Simulation summary

α-quartz SiO2(10-10) at 7.6 vicinal silanol groups/nm², etch step (*O)3SiF + HF(g) + HF(g) → (*O)2SiF2 + *OH + HF(g) (HF breaking the Si-O back bond, with a second HF as the proton's relay), simulation box with 1.31 nm² in-plane area by transition-state theory on HSE06-D3(BJ)//r2SCAN+rVV10 (remark: r2SCAN+rVV10 missed its lab check on barriers; a lower path may exist; the reference surface relaxed to a lower form) → log10 of the elementary-step rate constant in s⁻¹ from the adsorbed state at T = 25 °C -27.1, log10 of the elementary-step rate constant in s⁻¹ from the adsorbed state at T = 250 °C -10.5, log10 of the elementary-step rate constant in s⁻¹ from the adsorbed state at T = 600 °C -1.7